First-principles data

- ordered Sn0.4Ge0.6Se0.2Te0.8 (R3m): PET-OMAD-S (machine-learned potential) bulk modulus B 38 GPa
- Tc2P3 (C2/m), (100) surface, 20.4 Å slab: DFT (PBEsol) specific surface energy 1.40 J/m²
- VPt4 (I4/m), (110) surface, 13.0 Å slab: BEEF-vdW electron work function 5.25 eV
- CuNi2In (Cmcm): WC calculated Eg 0.00 eV
- two-layer pseudowollastonite (CaSiO3), point defect Na_Ca (site 1 of 2), substitution level 1/6: r2SCAN+D3(BJ) calculated max. energy gap near EF 5.428 eV, calculated electronic gap between occupied and empty levels 0.000 eV
- LaYPS (R3m), neutral point defect V_S, simulation box of 52 atoms: DFT (r2SCAN) near-Fermi-level density of states (DOS, window half-width ≈ 0.4 eV) 0.347 states/eV per atom
- CsNaPo (P4/nmm), (100) surface, 5.4 Å film: HSEsol calculated lowest direct bandgap 2.058 eV
- 1T-PtS2 (P-3m1): r2SCAN+D3(BJ)-ATM+SOC conduction-band effective mass 0.34 m₀
- Zn2HfO4 (Pbam): DFT (PBEsol) calculated max. energy gap near EF 2.592 eV, calculated electronic gap between occupied and empty levels 2.592 eV
- Ta3TiCu6Ga2 (Cm): v2-sregTM near-Fermi-level density of states (DOS, window half-width ≈ 0.4 eV) 0.855 states/eV per atom
- Hf3Zr2Se6Te4 (P3m1), neutral Zr vacancy (site 2 of 2), 45-atom cell: r2SCAN+D3(BJ) near-Fermi-level density of states (DOS, window half-width ≈ 0.4 eV) 0.161 states/eV per atom
- Pd3S (Cmcm), point defect Bi_Pd (9-fold site), substitution level 1/24: DFT (PBEsol) near-Fermi-level density of states (DOS, window half-width ≈ 0.4 eV) 0.531 states/eV per atom
- Ti4Rh3 (R-3), neutral point defect V_Rh, 28-site supercell, μ_Rh at the Rh-rich limit: DFT (PBEsol) formation enthalpy 2.29 eV
- Ga5As3Se3 (Pmm2), S substituting for As (site 1 of 2), 1 in 12: DFT (PBEsol) substitution energy 0.31 eV
- CaZnO2 (Pnma), neutral point defect V_O (6-fold site), supercell size: 32 atoms, reference: pure elements: hybrid DFT (HSE06) (remark: doubtful: it includes the strain energy of another functional's geometry) formation enthalpy 4.91 eV
- NaAgGaBO4 (I-4): DFT (PBEsol) volume per atom 10.9 Å^3/atom
- Pt5Au4 (I4/mmm), neutral point defect Pt_Au, 27-site supercell, μ_Pt at the Pt-rich limit: MACE-MPA-0 (machine-learned potential) formation enthalpy 0.13 eV
- ordered In0.5Al0.5As0.25Sb0.75 (Cm), neutral point defect As_Al (site 2 of 4), simulation box of 48 atoms: DFT (r2SCAN) average outward relaxation of the first-neighbor shell around the defect 0.106 Å, maximum change in position of a host atom 0.112 Å
- Ir4Cu3O12 (Im-3), Mn substituting for Cu, 1 in 6: hybrid DFT (HSE06) (remark: doubtful: the cell isn't fully relaxed) substitution energy -5.82 eV
- Zr4RhCo (I422), point defect Sc_Zr, substitution level 1/16: hybrid DFT (HSE06) substitution energy -0.07 eV
- Hf4SnC2Se (P-6m2), point defect Br_Se, substitution level 1/4: DFT (r2SCAN) (remark: doubtful) substitution energy 1.43 eV
- Ti5Mo3C2N2 (C2), neutral point defect V_N, simulation box of 36 atoms: hybrid DFT (HSE06) near-Fermi-level density of states (DOS, window half-width ≈ 0.4 eV) 0.448 states/eV per atom
- ZrGe4SiN8 (R3m), neutral point defect V_N (next to 3 Ge and 1 Si), simulation box of 28 atoms: hybrid DFT (HSE06) (remark: doubtful) calculated max. energy gap near EF 0.669 eV, total spin moment per cell 1 Bohr magnetons
- MnIr3 (Pm-3m), (111) surface, 8.7 Å slab: DFT (LDA) near-Fermi-level density of states (DOS, window half-width ≈ 0.2 eV) 1.218 states/eV per atom, spin polarization P close to the Fermi level 11.73 %, highest spin magnetic moment among all atomic sites 3.113 Bohr magnetons
- CaPt2GaSi (P4/nmm), (100) surface, 8.3 Å film: hybrid DFT (HSE06) electron work function 3.93 eV
- CaTl2O4 (Cmcm), point defect Ge_Tl, substitution level 1/12: hybrid DFT (HSE06) (remark: doubtful: it includes the strain energy of another functional's geometry) substitution energy -2.45 eV
- Mg3Pb4Se7 (C2/m): HSE12 calculated Eg 1.43 eV
- Ba2Ca2Au4BiSb3 (Cm): DFT (r2SCAN) formation energy referenced to the P-3m1 phases of BaCaAu2Sb2 and BaCaAu2Bi2 1.826 meV atom⁻¹
- Cd2ZnSSe2 (Cmc2_1), (110) surface, 18.6 Å slab: GAM electron affinity χ 4.51 eV
- Ge2SbS3 (P2_1/m), 2D sheet, 2 layers thick: rVV10 cleavage energy Ecl 0.46 J/m²
- RuIrCu2Al8 (P422), point defect Zn_Cu (next to 8 Al and 2 Ru), substitution level 1/8: AM05 near-Fermi-level density of states (DOS, window half-width ≈ 0.4 eV) 0.439 states/eV per atom
- ordered PbSe0.5Te0.5 (Pmn2_1), (100) surface, 6.8 Å slab: DFT (PBEsol) ionization energy 4.53 eV